Simulation summary

When the point defect V_Zn (q = 0) in ordered Hg0.5Zn0.5S (#8) (under +0.5% of biaxial strain in the (10-10) plane (on the ordered crystal's own axes), 32-atom cell) is calculated with PBEsol, the mean radial displacement of the defect's first coordination shell (positive outward) is -0.020 Å and the largest displacement of a host atom is 0.220 Å.
We ran PBEsol on a neutral H vacancy (next to 1 F) in H4PF (P63mc) (36-atom cell) and found that its mean radial displacement of the defect's first coordination shell (positive outward) is 1.905 Å and its largest displacement of a host atom is 1.944 Å.
When a neutral As-on-Zn antisite in beta-BaZn2As2 (I4/mmm) (25-atom cell) is calculated with PBEsol, the mean radial displacement of the defect's first coordination shell (positive outward) is 0.067 Å and the largest displacement of a host atom is 0.079 Å.
When a neutral O vacancy (site 2 of 3) in Si2GeO6 (C2) (36-atom cell) is calculated with PBEsol, the mean radial displacement of the defect's first coordination shell (positive outward) is -0.268 Å and the largest displacement of a host atom is 0.572 Å.
We ran r²SCAN on a neutral H vacancy in KH2N (P21/m) (32-atom cell) and found that its mean radial displacement of the defect's first coordination shell (positive outward) is 0.135 Å and its largest displacement of a host atom is 0.828 Å.
We ran LDA on the point defect V_Sr (q = 0) (site 1 of 2) in ordered Sr0.6Ca0.4O (#12) (30-atom cell) and found that its mean radial displacement of the defect's first coordination shell (positive outward) is 0.196 Å and its largest displacement of a host atom is 0.236 Å.
When the point defect Sb_As (q = 0) in ordered Fe2Sb0.5As0.5 (#99) (24-atom cell) is calculated with PBEsol, the mean radial displacement of the defect's first coordination shell (positive outward) is 0.082 Å and the largest displacement of a host atom is 0.310 Å.
When the point defect V_Cu (q = 0) (9-fold site) in Hf3Cu4Ge2 (#189) (27-atom cell) is calculated with LDA, the mean radial displacement of the defect's first coordination shell (positive outward) is -0.092 Å and the largest displacement of a host atom is 0.260 Å.
When the point defect V_Cd (q = 0) (site 6 of 6) in Cd3SSe2 (#8) (36-atom cell) is calculated with r²SCAN, the mean radial displacement of the defect's first coordination shell (positive outward) is -0.088 Å and the largest displacement of a host atom is 0.197 Å.
When the point defect Sb_As (q = 0) in Sb2AsS2 (#12) (30-atom cell) is calculated with r²SCAN, the mean radial displacement of the defect's first coordination shell (positive outward) is 0.115 Å and the largest displacement of a host atom is 0.124 Å.
We ran rVV10 on a neutral Se-on-W antisite (site 3 of 4) in W4Se5Te3 (P1) (24-atom cell) and found that its mean radial displacement of the defect's first coordination shell (positive outward) is 0.224 Å and its largest displacement of a host atom is 0.627 Å.
When the point defect Ga_Al (q = 0) in InGa2AlSb4 (#1) (32-atom cell) is calculated with r²SCAN, the mean radial displacement of the defect's first coordination shell (positive outward) is -0.011 Å and the largest displacement of a host atom is 0.015 Å.
When the point defect V_C (q = 0) in In4CN3 (#221) (32-atom cell) is calculated with PBEsol, the mean radial displacement of the defect's first coordination shell (positive outward) is 0.112 Å and the largest displacement of a host atom is 0.112 Å.
We ran r²SCAN on the point defect V_Ge (q = 0) (site 1 of 4) in Sn5Ge7 (#5) (24-atom cell) and found that its mean radial displacement of the defect's first coordination shell (positive outward) is -0.088 Å and its largest displacement of a host atom is 0.922 Å.
We ran PBEsol on a neutral Cd vacancy (site 2 of 2) in Cd3ZnS4 (P-42m) (under -0.5% of biaxial strain in the (001) plane, 32-atom cell) and found that its mean radial displacement of the defect's first coordination shell (positive outward) is -0.143 Å and its largest displacement of a host atom is 0.165 Å.
When the point defect V_Hg (q = 0) in hexagonal mercury oxide (24-atom cell) is calculated with r2SCAN+D3(BJ), the mean radial displacement of the defect's first coordination shell (positive outward) is 0.539 Å and the largest displacement of a host atom is 0.798 Å.
When the point defect V_Ge (q = 0) in TiGeO4 (#113) (24-atom cell) is calculated with r²SCAN, the mean radial displacement of the defect's first coordination shell (positive outward) is 0.168 Å and the largest displacement of a host atom is 0.567 Å.
When the point defect V_Mo (q = 0) (site 3 of 3) in ordered W0.25Mo0.75S2 (#25) (24-atom cell) is calculated with PBE+D3(BJ), the mean radial displacement of the defect's first coordination shell (positive outward) is -0.006 Å and the largest displacement of a host atom is 0.050 Å.
We ran PBEsol on a neutral Cu vacancy in KCu4S3 (P4/mmm) (32-atom cell) and found that its mean radial displacement of the defect's first coordination shell (positive outward) is -0.067 Å and its largest displacement of a host atom is 0.149 Å.
We ran PBEsol on the point defect V_S (q = 0) in TlScS2 (#194) (under +1% of biaxial strain in the (0001) plane, 32-atom cell) and found that its mean radial displacement of the defect's first coordination shell (positive outward) is 0.112 Å and its largest displacement of a host atom is 0.164 Å.
When a neutral Ni vacancy in CoNiB (Fmmm) (under -2.4% of biaxial strain in the (100) plane ({001} on the underlying tetragonal axes), 24-atom cell) is calculated with PBEsol, the mean radial displacement of the defect's first coordination shell (positive outward) is -0.043 Å and the largest displacement of a host atom is 0.155 Å.
We ran PBE on a neutral Sr vacancy in SrI2 (Pnma) (24-atom cell) and found that its mean radial displacement of the defect's first coordination shell (positive outward) is 0.039 Å and its largest displacement of a host atom is 0.185 Å.
We ran PBE on the point defect As_In (q = 0) (3-fold site) in In2Ga4N3As3 (#156) (36-atom cell) and found that its mean radial displacement of the defect's first coordination shell (positive outward) is 0.006 Å and its largest displacement of a host atom is 0.178 Å.
When the point defect V_Y (q = 0) in ScY2AlN4 (#111) (32-atom cell) is calculated with PBEsol, the mean radial displacement of the defect's first coordination shell (positive outward) is 0.228 Å and the largest displacement of a host atom is 0.317 Å.